Simulation summary

At the Boltzmann equation in r2SCAN+U, with Bi's mass set to 54.5 level, Bi2NiO6 [P42/mnm, no. 136] (temperature: 300, grain: 20, mass of: Bi, mass: 54.5) (remark: without scattering by spins) shows a r2SCAN+U Boltzmann-transport lattice thermal conductivity κ_lat at 300 K, averaged over x, y and z, with the mass of one element artificially changed of 13.59 W m-1 K-1, a phonon thermal conductivity κph in the best heat-conducting direction at 300 K with the mass of one atomic species altered (Boltzmann transport, r2SCAN with a Hubbard U correction) of 15.49 W m-1 K-1, a r2SCAN+U BTE phonon thermal conductivity κph in the direction of poorest heat conduction at 300 K, with one element's atomic mass changed of 12.65 W m-1 K-1, a lattice thermal conductivity anisotropy ratio κ_max/κ_min at 300 K (BTE, r2SCAN+U, one element's mass changed) of 1.23, a directionally averaged lattice thermal conductivity of the isotopically pure crystal at 300 K from the Boltzmann transport equation using r²SCAN+U, with an altered atomic mass for one element of 13.73 W m-1 K-1 and a r²SCAN+U phonon BTE thermal conductivity in the a direction at 300 K with a modified mass for one atomic species of 12.65 W m-1 K-1. According to Boltzmann equation in r2SCAN+U, with Li's mass set to 9.4, LiCr(CO3)2 [R-3] (temperature: 300, grain: 20, mass of: Li, mass: 9.4) (remark: without scattering by spins) has a r2SCAN+U Boltzmann-transport lattice thermal conductivity κ_lat at 300 K, averaged over x, y and z, with the mass of one element artificially changed of 9.12 W m-1 K-1, a phonon thermal conductivity κph in the best heat-conducting direction at 300 K with the mass of one atomic species altered (Boltzmann transport, r2SCAN with a Hubbard U correction) of 11.70 W m-1 K-1, a r2SCAN+U BTE phonon thermal conductivity κph in the direction of poorest heat conduction at 300 K, with one element's atomic mass changed of 3.95 W m-1 K-1, a lattice thermal conductivity anisotropy ratio κ_max/κ_min at 300 K (BTE, r2SCAN+U, one element's mass changed) of 2.96, a directionally averaged lattice thermal conductivity of the isotopically pure crystal at 300 K from the Boltzmann transport equation using r²SCAN+U, with an altered atomic mass for one element of 9.19 W m-1 K-1 and a r²SCAN+U phonon BTE thermal conductivity in the a direction at 300 K with a modified mass for one atomic species of 11.70 W m-1 K-1. According to Boltzmann equation in r2SCAN+U, with Li's mass set to 63.5, LiMnVO4 [Cmcm] (temperature: 300, mass of: Li, mass: 63.5) (remark: without scattering by spins) has a r2SCAN+U Boltzmann-transport lattice thermal conductivity κ_lat at 300 K, averaged over x, y and z, with the mass of one element artificially changed of 3.56 W m-1 K-1, a phonon thermal conductivity κph in the best heat-conducting direction at 300 K with the mass of one atomic species altered (Boltzmann transport, r2SCAN with a Hubbard U correction) of 4.24 W m-1 K-1, a r2SCAN+U BTE phonon thermal conductivity κph in the direction of poorest heat conduction at 300 K, with one element's atomic mass changed of 2.95 W m-1 K-1, a lattice thermal conductivity anisotropy ratio κ_max/κ_min at 300 K (BTE, r2SCAN+U, one element's mass changed) of 1.44, a directionally averaged lattice thermal conductivity of the isotopically pure crystal at 300 K from the Boltzmann transport equation using r²SCAN+U, with an altered atomic mass for one element of 3.61 W m-1 K-1 and a r²SCAN+U phonon BTE thermal conductivity in the a direction at 300 K with a modified mass for one atomic species of 2.95 W m-1 K-1. At the Boltzmann equation in r2SCAN+U, with V's mass set to 24.3 level, Mg4VO5 [I4/m, no. 87] (temperature: 300, mass of: V, mass: 24.3) (remark: without scattering by spins) shows a r2SCAN+U Boltzmann-transport lattice thermal conductivity κ_lat at 300 K, averaged over x, y and z, with the mass of one element artificially changed of 38.77 W m-1 K-1, a phonon thermal conductivity κph in the best heat-conducting direction at 300 K with the mass of one atomic species altered (Boltzmann transport, r2SCAN with a Hubbard U correction) of 39.20 W m-1 K-1, a r2SCAN+U BTE phonon thermal conductivity κph in the direction of poorest heat conduction at 300 K, with one element's atomic mass changed of 37.89 W m-1 K-1, a lattice thermal conductivity anisotropy ratio κ_max/κ_min at 300 K (BTE, r2SCAN+U, one element's mass changed) of 1.03, a directionally averaged lattice thermal conductivity of the isotopically pure crystal at 300 K from the Boltzmann transport equation using r²SCAN+U, with an altered atomic mass for one element of 41.91 W m-1 K-1 and a r²SCAN+U phonon BTE thermal conductivity in the a direction at 300 K with a modified mass for one atomic species of 39.20 W m-1 K-1. At the Boltzmann equation in r2SCAN+U, with Co's mass set to 118 level, CoPt3O6 [Cmmm, no. 65] (temperature: 300, mass of: Co, mass: 118.0) (remark: without scattering by spins) shows a r2SCAN+U Boltzmann-transport lattice thermal conductivity κ_lat at 300 K, averaged over x, y and z, with the mass of one element artificially changed of 25.54 W m-1 K-1, a phonon thermal conductivity κph in the best heat-conducting direction at 300 K with the mass of one atomic species altered (Boltzmann transport, r2SCAN with a Hubbard U correction) of 34.25 W m-1 K-1, a r2SCAN+U BTE phonon thermal conductivity κph in the direction of poorest heat conduction at 300 K, with one element's atomic mass changed of 20.00 W m-1 K-1, a lattice thermal conductivity anisotropy ratio κ_max/κ_min at 300 K (BTE, r2SCAN+U, one element's mass changed) of 1.71, a directionally averaged lattice thermal conductivity of the isotopically pure crystal at 300 K from the Boltzmann transport equation using r²SCAN+U, with an altered atomic mass for one element of 25.76 W m-1 K-1 and a r²SCAN+U phonon BTE thermal conductivity in the a direction at 300 K with a modified mass for one atomic species of 22.36 W m-1 K-1. According to Boltzmann equation in r2SCAN+U, with Gd's mass set to 61.5, orthorhombic Gd2TiO5 (temperature: 300, mass of: Gd, mass: 61.5) (remark: without scattering by spins) has a r2SCAN+U Boltzmann-transport lattice thermal conductivity κ_lat at 300 K, averaged over x, y and z, with the mass of one element artificially changed of 7.86 W m-1 K-1, a phonon thermal conductivity κph in the best heat-conducting direction at 300 K with the mass of one atomic species altered (Boltzmann transport, r2SCAN with a Hubbard U correction) of 11.27 W m-1 K-1, a r2SCAN+U BTE phonon thermal conductivity κph in the direction of poorest heat conduction at 300 K, with one element's atomic mass changed of 6.11 W m-1 K-1, a lattice thermal conductivity anisotropy ratio κ_max/κ_min at 300 K (BTE, r2SCAN+U, one element's mass changed) of 1.84, a directionally averaged lattice thermal conductivity of the isotopically pure crystal at 300 K from the Boltzmann transport equation using r²SCAN+U, with an altered atomic mass for one element of 7.91 W m-1 K-1 and a r²SCAN+U phonon BTE thermal conductivity in the a direction at 300 K with a modified mass for one atomic species of 6.11 W m-1 K-1. At the Boltzmann equation in r2SCAN+U, with Ba's mass set to 87.6 level, BaCu2O3 [Cmmm, no. 65] (temperature: 300, mass of: Ba, mass: 87.6) (remark: without scattering by spins) shows a r2SCAN+U Boltzmann-transport lattice thermal conductivity κ_lat at 300 K, averaged over x, y and z, with the mass of one element artificially changed of 7.22 W m-1 K-1, a phonon thermal conductivity κph in the best heat-conducting direction at 300 K with the mass of one atomic species altered (Boltzmann transport, r2SCAN with a Hubbard U correction) of 10.10 W m-1 K-1, a r2SCAN+U BTE phonon thermal conductivity κph in the direction of poorest heat conduction at 300 K, with one element's atomic mass changed of 3.76 W m-1 K-1, a lattice thermal conductivity anisotropy ratio κ_max/κ_min at 300 K (BTE, r2SCAN+U, one element's mass changed) of 2.68, a directionally averaged lattice thermal conductivity of the isotopically pure crystal at 300 K from the Boltzmann transport equation using r²SCAN+U, with an altered atomic mass for one element of 7.26 W m-1 K-1 and a r²SCAN+U phonon BTE thermal conductivity in the a direction at 300 K with a modified mass for one atomic species of 10.10 W m-1 K-1. According to Boltzmann equation in r2SCAN+U, with Sb's mass set to 180.9, FeTiSbO6 [P42nm, no. 102] (temperature: 300, mass of: Sb, mass: 180.9) (remark: without scattering by spins) has a r2SCAN+U Boltzmann-transport lattice thermal conductivity κ_lat at 300 K, averaged over x, y and z, with the mass of one element artificially changed of 12.72 W m-1 K-1, a phonon thermal conductivity κph in the best heat-conducting direction at 300 K with the mass of one atomic species altered (Boltzmann transport, r2SCAN with a Hubbard U correction) of 13.30 W m-1 K-1, a r2SCAN+U BTE phonon thermal conductivity κph in the direction of poorest heat conduction at 300 K, with one element's atomic mass changed of 12.43 W m-1 K-1, a lattice thermal conductivity anisotropy ratio κ_max/κ_min at 300 K (BTE, r2SCAN+U, one element's mass changed) of 1.07, a directionally averaged lattice thermal conductivity of the isotopically pure crystal at 300 K from the Boltzmann transport equation using r²SCAN+U, with an altered atomic mass for one element of 12.84 W m-1 K-1 and a r²SCAN+U phonon BTE thermal conductivity in the a direction at 300 K with a modified mass for one atomic species of 12.43 W m-1 K-1. At the Boltzmann equation in r2SCAN+U, with W's mass set to 52 level, inverse trirutile Cr2WO6 [P42/mnm] (temperature: 300, grain: 50, mass of: W, mass: 52.0) (remark: without scattering by spins) shows a r2SCAN+U Boltzmann-transport lattice thermal conductivity κ_lat at 300 K, averaged over x, y and z, with the mass of one element artificially changed of 35.42 W m-1 K-1, a phonon thermal conductivity κph in the best heat-conducting direction at 300 K with the mass of one atomic species altered (Boltzmann transport, r2SCAN with a Hubbard U correction) of 39.28 W m-1 K-1, a r2SCAN+U BTE phonon thermal conductivity κph in the direction of poorest heat conduction at 300 K, with one element's atomic mass changed of 33.48 W m-1 K-1, a lattice thermal conductivity anisotropy ratio κ_max/κ_min at 300 K (BTE, r2SCAN+U, one element's mass changed) of 1.17, a directionally averaged lattice thermal conductivity of the isotopically pure crystal at 300 K from the Boltzmann transport equation using r²SCAN+U, with an altered atomic mass for one element of 35.91 W m-1 K-1 and a r²SCAN+U phonon BTE thermal conductivity in the a direction at 300 K with a modified mass for one atomic species of 33.48 W m-1 K-1. At the Boltzmann equation in r2SCAN+U, with Gd's mass set to 55.9 level, GdCuO2 [R-3m, no. 166] (temperature: 300, mass of: Gd, mass: 55.9) (remark: without scattering by spins) shows a r2SCAN+U Boltzmann-transport lattice thermal conductivity κ_lat at 300 K, averaged over x, y and z, with the mass of one element artificially changed of 19.18 W m-1 K-1, a phonon thermal conductivity κph in the best heat-conducting direction at 300 K with the mass of one atomic species altered (Boltzmann transport, r2SCAN with a Hubbard U correction) of 22.72 W m-1 K-1, a r2SCAN+U BTE phonon thermal conductivity κph in the direction of poorest heat conduction at 300 K, with one element's atomic mass changed of 17.41 W m-1 K-1, a lattice thermal conductivity anisotropy ratio κ_max/κ_min at 300 K (BTE, r2SCAN+U, one element's mass changed) of 1.30, a directionally averaged lattice thermal conductivity of the isotopically pure crystal at 300 K from the Boltzmann transport equation using r²SCAN+U, with an altered atomic mass for one element of 19.70 W m-1 K-1 and a r²SCAN+U phonon BTE thermal conductivity in the a direction at 300 K with a modified mass for one atomic species of 17.41 W m-1 K-1. According to Boltzmann equation in r2SCAN+U, with V's mass set to 10, Ca2VO3 [C2/m, no. 12] (temperature: 300, mass of: V, mass: 10.0) (remark: without scattering by spins) has a r2SCAN+U Boltzmann-transport lattice thermal conductivity κ_lat at 300 K, averaged over x, y and z, with the mass of one element artificially changed of 20.93 W m-1 K-1, a phonon thermal conductivity κph in the best heat-conducting direction at 300 K with the mass of one atomic species altered (Boltzmann transport, r2SCAN with a Hubbard U correction) of 22.38 W m-1 K-1, a r2SCAN+U BTE phonon thermal conductivity κph in the direction of poorest heat conduction at 300 K, with one element's atomic mass changed of 19.42 W m-1 K-1, a lattice thermal conductivity anisotropy ratio κ_max/κ_min at 300 K (BTE, r2SCAN+U, one element's mass changed) of 1.15, a directionally averaged lattice thermal conductivity of the isotopically pure crystal at 300 K from the Boltzmann transport equation using r²SCAN+U, with an altered atomic mass for one element of 21.41 W m-1 K-1 and a r²SCAN+U phonon BTE thermal conductivity in the a direction at 300 K with a modified mass for one atomic species of 21.93 W m-1 K-1. According to Boltzmann equation in r2SCAN+U, with Au's mass set to 52, AuCrO4 [P-1] (temperature: 300, grain: 50, mass of: Au, mass: 52.0) (remark: without scattering by spins) has a r2SCAN+U Boltzmann-transport lattice thermal conductivity κ_lat at 300 K, averaged over x, y and z, with the mass of one element artificially changed of 11.79 W m-1 K-1, a phonon thermal conductivity κph in the best heat-conducting direction at 300 K with the mass of one atomic species altered (Boltzmann transport, r2SCAN with a Hubbard U correction) of 14.58 W m-1 K-1, a r2SCAN+U BTE phonon thermal conductivity κph in the direction of poorest heat conduction at 300 K, with one element's atomic mass changed of 7.07 W m-1 K-1, a lattice thermal conductivity anisotropy ratio κ_max/κ_min at 300 K (BTE, r2SCAN+U, one element's mass changed) of 2.06, a directionally averaged lattice thermal conductivity of the isotopically pure crystal at 300 K from the Boltzmann transport equation using r²SCAN+U, with an altered atomic mass for one element of 11.81 W m-1 K-1 and a r²SCAN+U phonon BTE thermal conductivity in the a direction at 300 K with a modified mass for one atomic species of 10.55 W m-1 K-1. According to Boltzmann equation in r2SCAN+U, with Na's mass set to 92, Na2Ni3O5 [P-1, no. 2] (temperature: 300, mass of: Na, mass: 92.0) (remark: without scattering by spins) has a r2SCAN+U Boltzmann-transport lattice thermal conductivity κ_lat at 300 K, averaged over x, y and z, with the mass of one element artificially changed of 7.34 W m-1 K-1, a phonon thermal conductivity κph in the best heat-conducting direction at 300 K with the mass of one atomic species altered (Boltzmann transport, r2SCAN with a Hubbard U correction) of 8.83 W m-1 K-1, a r2SCAN+U BTE phonon thermal conductivity κph in the direction of poorest heat conduction at 300 K, with one element's atomic mass changed of 6.12 W m-1 K-1, a lattice thermal conductivity anisotropy ratio κ_max/κ_min at 300 K (BTE, r2SCAN+U, one element's mass changed) of 1.44, a directionally averaged lattice thermal conductivity of the isotopically pure crystal at 300 K from the Boltzmann transport equation using r²SCAN+U, with an altered atomic mass for one element of 7.39 W m-1 K-1 and a r²SCAN+U phonon BTE thermal conductivity in the a direction at 300 K with a modified mass for one atomic species of 8.38 W m-1 K-1. According to Boltzmann equation in r2SCAN+U, with Ta's mass set to 50.9, Cu11Ta6O26 [P-1, no. 2] (temperature: 300, mass of: Ta, mass: 50.9) (remark: without scattering by spins) has a r2SCAN+U Boltzmann-transport lattice thermal conductivity κ_lat at 300 K, averaged over x, y and z, with the mass of one element artificially changed of 3.05 W m-1 K-1, a phonon thermal conductivity κph in the best heat-conducting direction at 300 K with the mass of one atomic species altered (Boltzmann transport, r2SCAN with a Hubbard U correction) of 3.60 W m-1 K-1, a r2SCAN+U BTE phonon thermal conductivity κph in the direction of poorest heat conduction at 300 K, with one element's atomic mass changed of 2.40 W m-1 K-1, a lattice thermal conductivity anisotropy ratio κ_max/κ_min at 300 K (BTE, r2SCAN+U, one element's mass changed) of 1.50, a directionally averaged lattice thermal conductivity of the isotopically pure crystal at 300 K from the Boltzmann transport equation using r²SCAN+U, with an altered atomic mass for one element of 3.05 W m-1 K-1 and a r²SCAN+U phonon BTE thermal conductivity in the a direction at 300 K with a modified mass for one atomic species of 3.14 W m-1 K-1.